Calculated properties

Task: estimate the optB88-vdW//r²SCAN+rVV10 result for the reaction O-H* + SiH2I2 → O-SiHI2* + H2 on methylated amorphous SiO2 (a model of SiOCH), with 2.8 Si-CH3 and 1.4 OH per nm² (1.45 nm² cell) (remark: r2SCAN+rVV10 missed its lab check on barriers; one patch of a glass that a learned potential made; the slab may have a lower form).
Answer: activation barrier (from the adsorbed state) 1.59 eV and transition-state energy (relative to the separated reactants) 0.81 eV

Task: estimate the RPBE//r²SCAN+rVV10 result for the etch step (*Si)Si(OH)3 + H2O(g) + H2O(g) → *SiH + H2O(g) + Si(OH)4(g) (H2O breaking the last Si-Si back bond, with a second H2O as the proton's relay; once the site has reacted with 2 H2O) on Si(111):H (1 H per top Si) (1.15 nm² surface cell) (remark: r2SCAN+rVV10 missed its lab check on barriers).
Answer: activation barrier (from an intermediate) 1.50 eV and transition-state energy (relative to the separated reactants) 0.82 eV